r2SCAN+rVV10 predicts that the (100) surface plane of Ca-Mg-Pd compound CaMgPd (space group Pnma, No. 62) has a surface energy σ of 1.02 J m⁻².

r²SCAN predicts that the (101̄4) surface plane of sodium cerium sulfide NaCeS₂ (space group R3̄m, No. 166) has a surface energy σ of 0.57 J m⁻².